Calculated properties

Within PBE0-D3(BJ), gaseous [MnCl2]2 (remark: a ground state's spin is unsure) is found to have a closest Mn-Cl separation between the central atom and its ligands of 2.183 angstrom, a longest Mn–Cl distance from central atom to ligand of 2.371 angstrom, a partial charge on the central Mn from IAO population analysis of 1.25 e, a central-atom Mn charge from Bader charge analysis of 1.35 e and a distance between the two central atoms of 3.203 angstrom.